{"formula": "B2 AuZn", "sg": "Pm-3m", "xc": "DFT (r2SCAN)", "absorption of a small sphere in water (400 to 700 nm) [μm²/μm³]": 15, "absorption of a small sphere in water (700 to 1350 nm) [μm²/μm³]": 1.3}